Calculations on orthorhombic Zr3Ni3Zn in Cmcm with DFT-r2SCAN yield an electrons per atom (filled shells, Zr 4d) of 3.2, a band centre from the Fermi level (filled shells, Zr 4d) of -2.16 eV, an electrons per atom (filled shells, Ni 3d) of 8.8, a band centre from the Fermi level (filled shells, Ni 3d) of -2.44 eV, an electrons per atom (filled shells, Zn 3d) of 9.9 and a band centre from the Fermi level (filled shells, Zn 3d) of -7.41 eV. Calculations on hexagonal Cs7O in P-6m2 with DFT-r2SCAN yield an interband ε2 (3 eV) of 0.49 and an interband ε2 (5 eV) of 0.42.